DFT results

compound  functional  remark  log10 of the forward rate coefficient in s⁻¹ at 200 °C  log10 of the forward rate coefficient in s⁻¹ at 300 °C  log10 of the forward rate coefficient in s⁻¹ at 400 °C  log10 k$_{b}$ (s⁻¹ per site, unit coverages) at 300 °C
bond scission of adsorbed CH$_{3}$N that gives CH$_{2}$N* and H* on ruthenium (0001)  harmonic transition-state theory on rev-vdW-DF2  this method missed its lab check on barriers  6.7  7.7  8.5  6.7